DFT results

r2SCAN predicts that 4H-zinc sulfide in P6$_3$mc, No. 186 (at 300 K) has a frequency below which heat is carried (50%) of 51 cm-1 and a frequency below which heat is carried (90%) of 101 cm-1. r2SCAN predicts that hexagonal IrAl$_3$ in P6$_3$/mmc, No. 194 (at 300 K) has a frequency below which heat is carried (50%) of 80 cm-1 and a frequency below which heat is carried (90%) of 174 cm-1. r2SCAN+rVV10 gives KCeSe4 in P4/nbm (at 300 K) a frequency below which heat is carried (50%) of 46 cm-1 and a frequency below which heat is carried (90%) of 102 cm-1. r2SCAN predicts that SrGaS3 in P-1 (at 600 K) has a frequency below which heat is carried (50%) of 36 cm-1 and a frequency below which heat is carried (90%) of 109 cm-1. r2SCAN predicts that Ta2AlC MAX phase in P63/mmc (at 300 K) has a frequency below which heat is carried (50%) of 110 cm-1 and a frequency below which heat is carried (90%) of 170 cm-1. r2SCAN+rVV10 predicts that Mo2TeSe3 in P3m1 (at 300 K) has a frequency below which heat is carried (50%) of 57 cm-1 and a frequency below which heat is carried (90%) of 118 cm-1. r2SCAN gives monoclinic Sc$_4$N$_2$S$_3$ in C2/m, No. 12 (at 300 K) a frequency below which heat is carried (50%) of 88 cm-1 and a frequency below which heat is carried (90%) of 223 cm-1. r2SCAN gives hexagonal Sr$_3$FeN$_3$ in P6$_3$/m, No. 176 (at 600 K) a frequency below which heat is carried (50%) of 45 cm-1 and a frequency below which heat is carried (90%) of 120 cm-1.